First-principles data

| crystal | system | functional | remark | result |
|---|---|---|---|---|
| amorphous In-Ga oxide (In:Ga = 1:5) | O atom (bonded to 3 Ga; 2.88 Å from the defect) at interstitial H (charge +1; as a hydroxyl; nearest metals Ga at 2.3 Å, Ga at 2.5 Å, In at 2.5 Å, Ga at 2.6 Å and Ga at 3.0 Å) | r²SCAN | such values missed their lab check; a learned potential made the glass | oxygen-17 quadrupolar coupling C_Q 5.58 MHz; electric-field-gradient (EFG) asymmetry η 0.32 |
| a-InZnO (In:Zn = 2:1) | O atom (bonded to 4 In; 3.15 Å from the defect) at an O vacancy (charge +2; the missing O was bonded to 4 In and 1 Zn; nearest metals Zn at 2.3 Å, In at 2.4 Å, In at 2.4 Å, In at 2.5 Å and In at 2.8 Å) | HSE06 on r2SCAN geometries | such values missed their lab check; a learned potential made the glass; includes a lasting rearrangement of the glass | oxygen-17 quadrupolar coupling C_Q 2.66 MHz |
| a-InGaO (In:Ga = 1:2) | O atom (bonded to 3 In and 2 Ga; to 2 In and 2 Ga without the defect; 3.90 Å from the defect) at an O vacancy (charge +2; the missing O was bonded to 1 In and 2 Ga; nearest metals Ga at 2.1 Å, Ga at 2.2 Å, In at 2.9 Å, In at 3.3 Å and Ga at 3.4 Å) | HSE06 on r2SCAN geometries | such values missed their lab check; a learned potential made the glass | oxygen-17 quadrupolar coupling C_Q 2.05 MHz |
| amorphous Ga-Zn oxide (Ga:Zn = 2:1) | O atom (bonded to 3 Ga; 3.76 Å from the defect) at interstitial H (charge +1; as a hydroxyl; nearest metals Ga at 2.4 Å, Zn at 2.5 Å, Zn at 2.6 Å, Ga at 2.7 Å and Ga at 3.0 Å) | r²SCAN | such values missed their lab check; a learned potential made the glass; includes a lasting rearrangement of the glass | oxygen-17 quadrupolar coupling C_Q 4.72 MHz; electric-field-gradient (EFG) asymmetry η 0.82 |
| a-GaZnO (Ga:Zn = 5:1) | O atom (bonded to 3 Ga; 3.34 Å from the defect) at an O vacancy with one H 3.9 Å away (charge +1; as H on metal; the missing O was bonded to 3 Ga; the metals nearest to the vacant site are Ga at 1.8 Å, Ga at 2.1 Å, Ga at 2.4 Å, Ga at 2.9 Å and Ga at 3.2 Å) | r²SCAN | such values missed their lab check; a learned potential made the glass | oxygen-17 quadrupolar coupling C_Q 4.74 MHz; electric-field-gradient (EFG) asymmetry η 0.14 |
| amorphous 2:3:1 indium-gallium-zinc oxide | O atom (bonded to 2 In and 1 Ga at 1.85 to 2.12 Å), defect-free, melt-quenched sample 4 | r²SCAN | such values missed their lab check; a learned potential made the glass | oxygen-17 quadrupolar coupling C_Q 4.50 MHz; electric-field-gradient (EFG) asymmetry η 0.06 |
| a-InGaO (In:Ga = 2:1) | O atom (bonded to 2 In and 1 Ga; 3.69 Å from the defect) at interstitial H (charge -1; as a hydroxyl; nearest metals In at 2.6 Å, In at 2.8 Å, In at 2.8 Å, In at 2.8 Å and Ga at 2.8 Å) | HSE06 on r2SCAN geometries | such values missed their lab check; a learned potential made the glass; metals trap two of the electrons, and in HSE06 such forms are almost never as stable as charge +1; includes a lasting rearrangement of the glass | oxygen-17 quadrupolar coupling C_Q 5.16 MHz |
| amorphous 1:4:1 indium-gallium-zinc oxide | O atom (bonded to 1 Ga and 2 Zn; 3.69 Å from the defect) at an O vacancy holding two H (charge +2; as one H on metal and a hydroxyl; the missing O was bonded to 3 Ga and 1 Zn; nearest metals Ga at 1.8 Å, Ga at 2.0 Å, Ga at 2.4 Å, Zn at 2.7 Å and Ga at 3.5 Å) | LAK on r2SCAN geometries | such values missed their lab check; a learned potential made the glass | oxygen-17 quadrupolar coupling C_Q 5.04 MHz |